With WC, we obtain for TiV$_3$ intermetallic (space group Fm-3m) a DOS near E$_F$ (about ±0.2 eV) of 1.990 states/eV per atom and a ⟨v$_F$⟩ of 3.229 10⁵ m/s. With r²SCAN, we obtain for Ta4FeCo (space group I422) a DOS near E$_F$ (about ±0.2 eV) of 0.944 states/eV per atom. Calculations on iridium antimonide (IrSb$_2$) (space group Fm-3m) with HSE yield a DOS near E$_F$ (about ±0.2 eV) of 0.402 states/eV per atom and a ⟨v$_F$⟩ of 8.060 10⁵ m/s. With r²SCAN+SOC, we obtain for Pd$_3$AgCu$_2$ intermetallic (space group P-3m1) a DOS near E$_F$ (about ±0.2 eV) of 0.448 states/eV per atom. Calculations on HfPtPdCu intermetallic (space group I-4m2) with HSE yield a DOS near E$_F$ (about ±0.2 eV) of 0.305 states/eV per atom and a ⟨v$_F$⟩ of 6.661 10⁵ m/s. With LDA (VWN), we obtain for LuNi4Al (space group F-43m) a DOS near E$_F$ (about ±0.2 eV) of 0.749 states/eV per atom. Calculations on manganese nickel palladium selenide (MnNiPdSe$_6$) (space group P312) with HSE (remark: not the ground state) yield a DOS near E$_F$ (about ±0.2 eV) of 0.230 states/eV per atom, a spin polarization near the Fermi level of 65.66 % and a largest on-site spin moment of 3.664 μB. With r²SCAN, we obtain for BaPd$_2$Al intermetallic (space group Pmmn) (remark: doubtful) a DOS near E$_F$ (about ±0.2 eV) of 0.377 states/eV per atom.